Within r2SCAN meta-GGA, In2Al2AsSb3 [C2, monoclinic] is found to have a lattice constant a of 8.801 Å, a b lattice parameter of 12.47 Å and a lattice parameter c of 6.238 Å. Co11Pb3Si2 [P4/mmm, tetragonal] was studied in SCAN+rVV10 (remark: doubtful: it includes the strain energy of another functional's geometry), where its ΔH_f equals 0.18 eV/atom. Within r2SCAN+D3(BJ), a bromine-for-sulfur substitution (Br_S) (site 2 of 3) in WMoS3Se [P-3m1, trigonal] (1/18 substitution) (remark: doubtful: the moment doesn't fit the electron count, so bands are partly filled on this k-mesh) is found to have a net magnetic moment of the simulation cell (spin only) of 0.625 Bohr magnetons and a largest local magnetic moment (spin contribution) of 0.130 Bohr magnetons. TaNb3SeS11 [Pm, monoclinic] was studied in r2SCAN+D3(BJ), where its D(E) averaged from about 0.4 eV below to about 0.4 eV above E_F equals 0.215 states/eV per atom and its mixing energy relative to Ta4SeS11 and Nb4SeS11 in the Pm structure equals 2.330 meV/atom.